* SnLaTe3 (space group No. 129): r2SCAN+rVV10 energy above competing phases 28 meV/atom, states at Fermi level 0.18 per eV per atom